Within HSE06 ΔSCF on r²SCAN+rVV10 geometries, a C atom (in C9H24HfN3; bonded to 2 H, N and C; one of 3 alike) of the adsorbed product of the step N-H* + Hf(NEtMe)4 → N-Hf(NEtMe)3* + HNEtMe on α-cristobalite SiO2(101) with 4.9 NH2 per nm² (coverage 0.61 per nm²) (remark: not checked against measurements; one of several forms of this termination; the surface is metastable, as it has a lower form; the product may have lower forms) is found to have a core-level C 1s binding-energy shift (relative to C bonded to 2 H, N and C in gaseous Hf(NEtMe)4) of -1.00 eV.